DFT-r2SCAN predicts that the sodium cobalt nitride NaCo2N2 (P-3m1) has a formation energy per atom of 0.0 eV per atom.

r²SCAN+U gives CaTi2O4-type ferrosoferric oxide a formation energy per atom of -1.6 eV per atom. Measurements on Fe3O4 (magnetite, Fd-3m) find a formation enthalpy of -1118 kJ/mol (298 K).